Calculated properties

[PBEsol on HSE06 geometries] MgO, tin dopant on a magnesium site, charge +1, spin 1/2, about Oh symmetry, nucleus: Mg with 6 O at 2.06 to 2.11 Å, 4.25 Å from the atom with the most spin, mean of 6 alike (remark: this charge is never the stable one): quadrupole coupling eQVzz/h of ²⁵Mg = -1.02 MHz, net spin on the atom (in its Voronoi cell) = 0.009 electrons